Calculated properties

According to WC, Au substituting for Cu in T′-La2CuO4 (space group I4/mmm) (1 in 5) (remark: doubtful: the average over energy may be far from the value at the Fermi level itself, and can even change the other way) has a density of electronic states g(E) within roughly 0.4 eV on either side of the Fermi level of 0.149 states/eV per atom.